polar orthorhombic (Pca21) HfO2 with Tm on 12.5% of the cation sites and compensating vacancies on 3.12% of the O sites, stress-free, one quasi-random Hf28Tm4O62 cell, lowest unconstrained path found for polarization reversal in 32 formula units by HSE06 on r2SCAN+rVV10 geometries (remark: 4f levels left out) → calculated energy band gap (at the transition state) 5.7 eV
w-GaN:Fe with Fe at 16.7% of cation sites, stress-free, one quasi-random Ga40Fe8N48 cell by DFT-LDA (remark: the same calculation in HSE06 missed its lab check; an electronic state is unsure) → calculated energy band gap (counting any defect levels) 0.1 eV
homobilayer of antiparallel GaSe-type AlSe in the AbbA CbbC configuration, sites lettered from the bottom, anions in capitals by DFT-LDA (remark: not checked against measurements) → calculated energy band gap 1.6 eV
monoclinic (P21/c) Hf0.5Zr0.5O2 with Ga on 6.25% of the cation sites and P on 6.25% of the cation sites, stress-free, one quasi-random Hf14Zr14Ga2P2O64 cell by HSE06 on r2SCAN+rVV10 geometries (remark: not checked against measurements) → calculated energy band gap (counting any defect levels) 5.3 eV
layered hexagonal (held flat) ZnO with Cd on 25% of the cation sites, clamped to the wurtzite phase's (0001) plane at -3% biaxial strain, one quasi-random Zn36Cd12O48 cell by HSE06 on r2SCAN+rVV10 geometries (remark: this method missed its lab check) → calculated energy band gap (counting any defect levels) 2.0 eV
6-layer WSe2 slab with layer registry AbA BcB CaC AbA CaC BcB, anions in capitals, sites lettered from the bottom, anions in capitals by DFT-LDA (remark: not checked against measurements) → calculated energy band gap 0.9 eV
Al-doped ferroelectric ZrO2 (Pca21, 6.25% cation substitution, 1.56% of O sites vacant for charge compensation) with dopants filling adjacent (001) cation planes one after another, stress-free, Zr30Al2O63 cell, uniform polarization reversal with oxygen crossing the cation planes, through Pbcm by HSE06 on r2SCAN+rVV10 geometries → calculated energy band gap (at the transition state) 5.3 eV
wz-AlN:Li,Hf with 12.5% Li and 25% Hf as percentages of all cation sites, stress-free, one quasi-random Al30Hf12Li6N48 cell, lowest unconstrained path found for polarization reversal in 48 formula units by HSE06 on r2SCAN+rVV10 geometries → calculated energy band gap (at the transition state) 2.7 eV
monolayer ZrSSe on monolayer PtSe2, S-Zr-Se from the bottom, in AbC AbC stacking, sites lettered from the bottom, anions in capitals, strained to a common lattice by DFT-LDA (remark: not checked against measurements) → calculated energy band gap 0.3 eV
antipolar o-Hf0.5Zr0.5O2 (Pbca) with 9.38% of cation sites occupied by La and 9.38% by P, stress-free, one quasi-random Hf13Zr13La3P3O64 cell by HSE06 on r2SCAN+rVV10 geometries (remark: not checked against measurements) → calculated energy band gap (counting any defect levels) 5.1 eV
tetragonal (P42/nmc) ZrO2 with Nd on 6.25% of the cation sites and compensating vacancies on 1.56% of the O sites, clamped to the polar phase's (001) plane at -2% biaxial strain, in its own lowest orientation, one quasi-random Zr30Nd2O63 cell by HSE06 on r2SCAN+rVV10 geometries (remark: not checked against measurements; 4f levels left out) → calculated energy band gap (counting any defect levels) 5.5 eV
gallium and phosphorus co-doped Hf0.5Zr0.5O2, monoclinic P21/c polymorph, 9.38% and 9.38% of cation sites respectively, stress-free, one quasi-random Hf13Zr13Ga3P3O64 cell by DFT (PBEsol) (remark: not checked against measurements) → calculated energy band gap (counting any defect levels) 3.5 eV